Computed values

At the SevenNet-l3i5 (machine-learned potential) level, tetragonal Pb₂Sn₄SiC [I4̄] shows an elastic Debye temperature of 116.8 K. According to PET-OMAD-S (machine-learned potential), monoclinic SbTe₃Se₂ [Pm] has an elastic Debye temperature of 144.4 K. According to PBEsol, rhombohedral MgLiSeI [R3m] has an elastic Debye temperature of 183.7 K. At the PBEsol level, Sc2InN3 [Immm] shows an elastic Debye temperature of 678.9 K.